Computed values

diamond cubic Si in Fd-3m, interstitial Pd, neutral | DFT (r2SCAN) (remark: rough, as an atom is too loosely held to be harmonic) | Pd–Si bond-stretching force constant (4 nearest Si neighbours) 4.2 eV/Å² | bond-stretching force constant k between Pd and its 5th through 10th closest Si atoms 0.9 eV/Å²